Calculations on randomly distributed substitutional W on Al sites in CuAl2 (space group I4/mcm) (2.9 per 100 lattice sites, or 4% of the Al sites, atoms at rest, averaged over directions) with r2SCAN + Kubo-Greenwood on PBEsol geometries yield a residual resistivity ρ_0 of 48.7 micro-ohm cm and a ρ_res/c (c = defect concentration) of 17 μΩ cm per % of sites.
With LDA + Kubo-Greenwood on PBEsol geometries, we obtain for randomly placed Zr atoms on Ta sites in Ta (space group Im-3m) (3.0 per 100 lattice sites, atoms at rest, averaged over directions) (remark: spin-orbit coupling, which is left out, would probably raise it) a residual resistivity ρ_0 of 2.6 micro-ohm cm and a ρ_res/c (c = defect concentration) of 0.87 μΩ cm per % of sites.
With LDA + Kubo-Greenwood on PBEsol geometries, we obtain for a random distribution of interstitial carbon in Ru2Al3 (space group I4/mmm) (6.0 per 100 lattice sites, atoms at rest, averaged over directions) (remark: not checked against measurements) a residual resistivity ρ_0 of 175 micro-ohm cm and a ρ_res/c (c = defect concentration) of 29 μΩ cm per % of sites.
Calculations on randomly distributed substitutional Ge on Ru sites in Ru (space group P63/mmc) (6.2 per 100 lattice sites, atoms at rest, averaged over directions) with LDA + Kubo-Greenwood on PBEsol geometries yield a residual resistivity ρ_0 of 49.8 micro-ohm cm and a ρ_res/c (c = defect concentration) of 8.0 μΩ cm per % of sites.